{"formula": "ReZr5", "sg": "C2/m, no. 12", "xc": "r2SCAN meta-GGA", "volume [Å³/atom]": 21.5}
{"formula": "PdMnSb6", "sg": "C2/m, no. 12", "xc": "r2SCAN meta-GGA", "volume [Å³/atom]": 26.9}